DFT results

According to r²SCAN, Sn diffusing by the vacancy mechanism in rhodium silicide in Pnma (Si sublattice, paired with V_Si, lattice parameters b < a < c, rich limits at the elemental references or the onset of spontaneous vacancy formation, other compounds not considered) (remark: this method missed its lab check; diffusion in real samples may be far faster) has an activation energy for diffusion including vacancy formation in the rhodium-rich limit of 2.46 eV and an activation energy for diffusion including vacancy formation in the silicon-rich limit of 4.15 eV.

At the PBEsol on r²SCAN geometries level, Ni diffusing by the vacancy mechanism in molybdenum phosphide in P$\bar{6}$m2 (substitutional on the P site, paired with a P vacancy, chemical potentials limited by the elemental phases or spontaneous vacancy formation, competing compounds neglected) (remark: the same calculation in r2SCAN missed its lab check; an upper bound; diffusion in real samples may be far faster) shows an activation energy for diffusion including vacancy formation in the molybdenum-rich limit of 3.54 eV and an activation energy for diffusion including vacancy formation in the phosphorus-rich limit of 5.06 eV.

At the optB86b-vdW on r²SCAN geometries level, Y diffusing by the vacancy mechanism in aluminum in Fm$\bar{3}$m (replacing aluminum, with an aluminum-site vacancy as its partner) (remark: the same calculation in r2SCAN missed its lab check on differences between solutes) shows a Q with thermal equilibrium vacancies of 0.83 eV and a diffusion activation energy at constant vacancy concentration of 0.31 eV.

At the r²SCAN level, Be diffusing by the vacancy mechanism in tantalum carbide in Fm$\bar{3}$m (substitutional on the C site, paired with a C vacancy, chemical potentials limited by the elemental phases or spontaneous vacancy formation, competing compounds neglected) (remark: this method missed its lab check; diffusion in real samples may be far faster) shows an activation energy for diffusion including vacancy formation in the tantalum-rich limit of 2.76 eV and an activation energy for diffusion including vacancy formation in the carbon-rich limit of 3.39 eV.

At the r²SCAN level, Re diffusing by the vacancy mechanism in ScAl in Pm$\bar{3}$m (substitutional on the Al site, paired with an Al vacancy, chemical potentials limited by the elemental phases or spontaneous vacancy formation, competing compounds neglected) (remark: this method missed its lab check; diffusion in real samples may be far faster) shows an activation energy for diffusion including vacancy formation in the scandium-rich limit of 3.58 eV and an activation energy for diffusion including vacancy formation in the aluminum-rich limit of 4.56 eV.

According to PBEsol on r²SCAN geometries, Rh migration by the vacancy mechanism in TiSi2 in Cmcm (on Si's site, paired with a vacancy of Si, axes a < c < b, rich limits set by the pure elements or spontaneous vacancies, ignoring other compounds) (remark: the same calculation in r2SCAN missed its lab check; diffusion in real samples may be far faster) has an activation energy for diffusion including vacancy formation in the titanium-rich limit of 1.47 eV and an activation energy for diffusion including vacancy formation in the silicon-rich limit of 2.48 eV.

At the PBEsol on r²SCAN geometries level, Ir diffusing by the vacancy mechanism in molybdenum monocarbide in P$\bar{6}$m2 (substitutional on the Mo site, paired with a Mo vacancy, chemical potentials limited by the elemental phases or spontaneous vacancy formation, competing compounds neglected) (remark: the same calculation in r2SCAN missed its lab check; diffusion in real samples may be far faster) shows an activation energy for diffusion including vacancy formation in the molybdenum-rich limit of 9.43 eV and an activation energy for diffusion including vacancy formation in the carbon-rich limit of 8.98 eV.

At the r²SCAN level, Cu diffusing by the vacancy mechanism in OsAl in Pm$\bar{3}$m (substitutional on the Os site, paired with an Os vacancy, chemical potentials limited by the elemental phases or spontaneous vacancy formation, competing compounds neglected) (remark: this method missed its lab check; an upper bound; diffusion in real samples may be far faster) shows an activation energy for diffusion including vacancy formation in the osmium-rich limit of 4.28 eV and an activation energy for diffusion including vacancy formation in the aluminum-rich limit of 3.39 eV.

According to RPBE on r²SCAN geometries, Sb diffusing by the vacancy mechanism in diniobium nitride in P$\bar{3}$1m (substitutional on the Nb site, paired with a Nb vacancy, chemical potentials limited by the elemental phases or spontaneous vacancy formation, competing compounds neglected) (remark: the same calculation in r2SCAN missed its lab check; diffusion in real samples may be far faster) has an activation energy for diffusion including vacancy formation in the niobium-rich limit of 5.15 eV and an activation energy for diffusion including vacancy formation in the nitrogen-rich limit of 3.93 eV.

According to optB86b-vdW on r²SCAN geometries, Co diffusing by the vacancy mechanism in Ni$_2$Al$_3$ in P$\bar{3}$m1 (substitutional on the Ni site, paired with a Ni vacancy, chemical potentials limited by the elemental phases or spontaneous vacancy formation, competing compounds neglected) (remark: the same calculation in r2SCAN missed its lab check; diffusion in real samples may be far faster) has an activation energy for diffusion including vacancy formation in the nickel-rich limit of 4.64 eV and an activation energy for diffusion including vacancy formation in the aluminum-rich limit of 3.09 eV.

According to optB86b-vdW on r²SCAN geometries, Mo diffusing by the vacancy mechanism in iridium oxide in P4$_2$/mnm (substitutional on the Ir site, paired with an Ir vacancy, chemical potentials limited by the elemental phases or spontaneous vacancy formation, competing compounds neglected) (remark: the same calculation in r2SCAN missed its lab check; a lower path may be missing; diffusion in real samples may be far faster) has an activation energy for diffusion including vacancy formation in the iridium-rich limit of 6.76 eV and an activation energy for diffusion including vacancy formation in the oxygen-rich limit of 3.92 eV.

According to r²SCAN, Ca migration by the vacancy mechanism in MoSi2 in I4/mmm (on Si's site, paired with a vacancy of Si, rich limits set by the pure elements or spontaneous vacancies, ignoring other compounds) (remark: this method missed its lab check; may not be converged with the cell's size; diffusion in real samples may be far faster) has an activation energy for diffusion including vacancy formation in the molybdenum-rich limit of 1.95 eV and an activation energy for diffusion including vacancy formation in the silicon-rich limit of 2.65 eV.

At the r²SCAN level, Ir diffusing by the vacancy mechanism in tungsten carbide in P$\bar{6}$m2 (substitutional on the C site, paired with a C vacancy, chemical potentials limited by the elemental phases or spontaneous vacancy formation, competing compounds neglected) (remark: this method missed its lab check; diffusion in real samples may be far faster) shows an activation energy for diffusion including vacancy formation in the tungsten-rich limit of 4.96 eV and an activation energy for diffusion including vacancy formation in the carbon-rich limit of 5.42 eV.

According to r²SCAN, Sc diffusing by the vacancy mechanism in dinickel silicide in Pnma (Ni sublattice, paired with V_Ni, lattice parameters b < a < c, rich limits at the elemental references or the onset of spontaneous vacancy formation, other compounds not considered) (remark: this method missed its lab check; diffusion in real samples may be far faster) has an activation energy for diffusion including vacancy formation in the nickel-rich limit of 2.72 eV and an activation energy for diffusion including vacancy formation in the silicon-rich limit of 1.93 eV.

According to optB86b-vdW on r²SCAN geometries, Hf diffusing by the vacancy mechanism in titanium carbide in Fm$\bar{3}$m (substitutional on the Ti site, paired with a Ti vacancy, chemical potentials limited by the elemental phases or spontaneous vacancy formation, competing compounds neglected) (remark: the same calculation in r2SCAN missed its lab check; a lower path may be missing; diffusion in real samples may be far faster) has an activation energy for diffusion including vacancy formation in the titanium-rich limit of 10.95 eV and an activation energy for diffusion including vacancy formation in the carbon-rich limit of 10.09 eV.

At the PBEsol on r²SCAN geometries level, Nb diffusing by the vacancy mechanism in trimolybdenum silicide in Pm$\bar{3}$n (substitutional on the Mo site, paired with a Mo vacancy, chemical potentials limited by the elemental phases or spontaneous vacancy formation, competing compounds neglected) (remark: the same calculation in r2SCAN missed its lab check; diffusion in real samples may be far faster) shows an activation energy for diffusion including vacancy formation in the molybdenum-rich limit of 5.55 eV and an activation energy for diffusion including vacancy formation in the silicon-rich limit of 5.06 eV.

At the optB86b-vdW on r²SCAN geometries level, Os migration by the vacancy mechanism in Ti2CN in I41/amd (an ordered alloy, on Ti's site, paired with a vacancy of Ti) (remark: the same calculation in r2SCAN missed its lab check; diffusion in real samples may be far faster) shows an activation energy of diffusion with equilibrium vacancies, referenced to bulk Ti of 9.64 eV.

According to r²SCAN, Os diffusing by the vacancy mechanism in titanium nitride in Fm$\bar{3}$m (substitutional on the N site, paired with a N vacancy, chemical potentials limited by the elemental phases or spontaneous vacancy formation, competing compounds neglected) (remark: this method missed its lab check; diffusion in real samples may be far faster) has an activation energy for diffusion including vacancy formation in the titanium-rich limit of 2.44 eV and an activation energy for diffusion including vacancy formation in the nitrogen-rich limit of 4.66 eV.

According to optB86b-vdW on r²SCAN geometries, Be migration by the vacancy mechanism in WSi2 in I4/mmm (on Si's site, paired with a vacancy of Si, rich limits set by the pure elements or spontaneous vacancies, ignoring other compounds) (remark: the same calculation in r2SCAN missed its lab check; may not be converged with the cell's size; diffusion in real samples may be far faster) has an activation energy for diffusion including vacancy formation in the tungsten-rich limit of 2.47 eV and an activation energy for diffusion including vacancy formation in the silicon-rich limit of 2.93 eV.

According to optB86b-vdW on r²SCAN geometries, Cr diffusing by the vacancy mechanism in dititanium nitride in P4$_2$/mnm (substitutional on the Ti site, paired with a Ti vacancy, chemical potentials limited by the elemental phases or spontaneous vacancy formation, competing compounds neglected) (remark: the same calculation in r2SCAN missed its lab check; diffusion in real samples may be far faster) has an activation energy for diffusion including vacancy formation in the titanium-rich limit of 6.29 eV and an activation energy for diffusion including vacancy formation in the nitrogen-rich limit of 4.12 eV.

At the optB86b-vdW on r²SCAN geometries level, Bi diffusing by the vacancy mechanism in tantalum hemicarbide in P$\bar{3}$m1 (substitutional on the Ta site, paired with a Ta vacancy, chemical potentials limited by the elemental phases or spontaneous vacancy formation, competing compounds neglected) (remark: the same calculation in r2SCAN missed its lab check; diffusion in real samples may be far faster) shows an activation energy for diffusion including vacancy formation in the tantalum-rich limit of 8.21 eV and an activation energy for diffusion including vacancy formation in the carbon-rich limit of 7.21 eV.

At the PBEsol on r²SCAN geometries level, Al diffusing by the vacancy mechanism in iridium monosilicide in Pnma (Si sublattice, paired with V_Si, lattice parameters b < a < c, rich limits at the elemental references or the onset of spontaneous vacancy formation, other compounds not considered) (remark: the same calculation in r2SCAN missed its lab check; diffusion in real samples may be far faster) shows an activation energy for diffusion including vacancy formation in the iridium-rich limit of 3.24 eV and an activation energy for diffusion including vacancy formation in the silicon-rich limit of 4.70 eV.

According to RPBE on r²SCAN geometries, Rh diffusing by the vacancy mechanism in titanium monosilicide in Pnma (on the Si site, paired with a V_Si, axes b < c < a, rich limits from the pure elements or spontaneous vacancy formation, competing phases ignored) (remark: the same calculation in r2SCAN missed its lab check; an upper bound; diffusion in real samples may be far faster) has an activation energy for diffusion including vacancy formation in the titanium-rich limit of 2.90 eV and an activation energy for diffusion including vacancy formation in the silicon-rich limit of 4.38 eV.

According to optB86b-vdW on r²SCAN geometries, Ir diffusing by the vacancy mechanism in copper dialuminide in I4/mcm (Ir_Al + V_Al start, lowest-energy pair with Ir on the Cu site, rich limits from the elemental phases or spontaneous vacancy formation, competing phases ignored) (remark: the same calculation in r2SCAN missed its lab check; a lower, disordered structure isn't counted; diffusion in real samples may be far faster) has an activation energy for diffusion including vacancy formation in the copper-rich limit of 1.84 eV and an activation energy for diffusion including vacancy formation in the aluminum-rich limit of 2.08 eV.

According to r²SCAN, Mn diffusing by the vacancy mechanism in RuTi in Pm$\bar{3}$m (substitutional on the Ti site, paired with a Ti vacancy, chemical potentials limited by the elemental phases or spontaneous vacancy formation, competing compounds neglected) (remark: this method missed its lab check; may not be converged with the cell's size; an upper bound; a lower path may be missing; diffusion in real samples may be far faster) has an activation energy for diffusion including vacancy formation in the ruthenium-rich limit of 5.01 eV and an activation energy for diffusion including vacancy formation in the titanium-rich limit of 6.71 eV.

According to optB86b-vdW on r²SCAN geometries, Rh diffusing by the vacancy mechanism in cobalt disilicide in Fm$\bar{3}$m (Rh_Si + V_Si start, lowest-energy pair with Rh on the Co site, rich limits from the elemental phases or spontaneous vacancy formation, competing phases ignored) (remark: the same calculation in r2SCAN missed its lab check; an upper bound; a lower path may be missing; diffusion in real samples may be far faster) has an activation energy for diffusion including vacancy formation in the cobalt-rich limit of 2.92 eV and an activation energy for diffusion including vacancy formation in the silicon-rich limit of 3.59 eV.

At the r²SCAN level, Ti diffusing by the vacancy mechanism in vanadium aluminum carbide in P6$_3$/mmc (replacing aluminum, with an aluminum-site vacancy as its partner) (remark: this method missed its lab check; diffusion in real samples may be far faster) shows an activation energy of diffusion with equilibrium vacancies, referenced to bulk Al of 4.09 eV.

According to r²SCAN, La migration by the vacancy mechanism in ZrN in Fm-3m (on Zr's site, paired with a vacancy of Zr, rich limits set by the pure elements or spontaneous vacancies, ignoring other compounds) (remark: this method missed its lab check; diffusion in real samples may be far faster) has an activation energy for diffusion including vacancy formation in the zirconium-rich limit of 6.35 eV and an activation energy for diffusion including vacancy formation in the nitrogen-rich limit of 4.14 eV.

At the r²SCAN level, Li diffusing by the vacancy mechanism in Ti$_2$AlC in P6$_3$/mmc (replacing aluminum, with an aluminum-site vacancy as its partner) (remark: this method missed its lab check; a structure wasn't relaxed in its final electronic state; diffusion in real samples may be far faster) shows an activation energy of diffusion with equilibrium vacancies, referenced to bulk Al of 3.85 eV.

At the PBEsol on r²SCAN geometries level, Ir migration by the vacancy mechanism in ZrSi2 in Cmcm (on Zr's site, paired with a vacancy of Zr, axes c < a < b, rich limits set by the pure elements or spontaneous vacancies, ignoring other compounds) (remark: the same calculation in r2SCAN missed its lab check; an upper bound; diffusion in real samples may be far faster) shows an activation energy for diffusion including vacancy formation in the zirconium-rich limit of 7.29 eV and an activation energy for diffusion including vacancy formation in the silicon-rich limit of 5.01 eV.

According to PBEsol on r²SCAN geometries, Au diffusing by the vacancy mechanism in Nb$_4$N$_3$ in I4/mmm (substitutional on the Nb site, paired with a Nb vacancy, chemical potentials limited by the elemental phases or spontaneous vacancy formation, competing compounds neglected) (remark: the same calculation in r2SCAN missed its lab check; diffusion in real samples may be far faster) has an activation energy for diffusion including vacancy formation in the niobium-rich limit of 5.27 eV and an activation energy for diffusion including vacancy formation in the nitrogen-rich limit of 3.24 eV.

At the r²SCAN level, Na migration by the vacancy mechanism in Ag in Fm-3m (on Ag's site, paired with a vacancy of Ag) (remark: this method missed its lab check on differences between solutes) shows a Q with thermal equilibrium vacancies of 1.33 eV and a diffusion activation energy at constant vacancy concentration of 0.49 eV.